We ran r2SCAN on TiSnO3 (Amm2) (external pressure of 2.5 GPa) and found that its hole mass (harmonic mean over directions) is 0.463 m_e.

When Ga2AlPAs2 (Imm2) (-1% biaxial strain in the (001) plane) is calculated with RPBE, the hole mass (harmonic mean over directions) is 0.162 m_e, the energy relative to the unstrained cell is 1.661 meV/atom and the mean in-plane stress, positive in tension is -1.140 GPa.